Simulation summary

crystal & space group & theory & result \\
\hline
La2BaO4 & Pnma, #62 & r²SCAN & formation enthalpy -3.43 eV/atom \\
PbAg2Br4 & I4/mmm, #139 & r2SCAN, harmonic & lowest Γ-point optical phonon frequency (r2SCAN, negative if imaginary) 23 1/cm; highest Γ-point phonon frequency without LO-TO splitting (r2SCAN) 116 1/cm; lowest r2SCAN vibrational frequency among modes that double the unit cell (negative for an imaginary mode) -28 1/cm; frequency of the most unstable phonon mode from r2SCAN (negative, or 0 if all modes are stable) -28 1/cm; highest phonon frequency calculated with r2SCAN 162 1/cm \\
Ba5O6H2 & P-3m1, #164 & the Bethe-Salpeter equation (on r2SCAN's bands) & total oscillator strength density of the lowest-lying bright exciton 0.43 per nm³; ΔE_ST 25.2 meV; polarization-maximized oscillator strength of the lowest bright excitonic transition 0.6 per nm³; BSE binding energy of the lowest singlet exciton 0.604 eV; splitting between the lowest singlet and the lowest bright exciton 232 meV; E(first non-dark singlet) − E(S_1) 232 meV \\
Ni3RbSe4 & P6/mmm, #191 & r²SCAN & spectral width of the transparent region above the lowest plasmon frequency 0.22 eV; bandwidth of hyperbolic dispersion 0.26 eV; chroma 10; L* value 64; red–green coordinate a* 10; b* 2 \\